Calculated properties

According to r²SCAN+rVV10, a surface Si atom (bonded to 2 Si and 4 Ti, and to B of the adsorbate; level with the adsorbate-free surface's top heavy atom) beside intact adsorbed BH3 on pristine C54 TiSi2(001) (adsorption density 0.64 nm⁻²) (remark: the thin slab distorts; the surface is metastable, as it has a lower form; a bond of the surface opens) has a minimum Si–Si bond length of 2.51 angstrom, a Si-Si bond length (max) of 2.53 angstrom, a shortest Si–Ti bond length of 2.53 angstrom, a longest Si–Ti bond length of 2.84 angstrom and a length of the Si-B bond to the adsorbed species of 2.01 angstrom.